Simulation summary

Q: What does DFT-PBE give for CsFe2O4H (P21)?
A: The mass density is 3.47 g/cm³, the energy relative to the most stable decomposition products is 6 meV atom⁻¹ and the cohesive energy per atom is 4.52 eV atom⁻¹.

Task: estimate the r2SCAN+U fit to orders, Monte Carlo result for MnF3 (C2/c) (transition: Curie).
Answer: Curie temperature from energy mapping 144 K

Task: estimate the r2SCAN+rVV10 result for Al2MgH8 (P1).
Answer: magnetic moment per atom 0.00 μB per atom

Task: estimate the DFT (r2SCAN) result for Bi3B2F15 (P-42m).
Answer: cell volume per atom 17.1 Å³/atom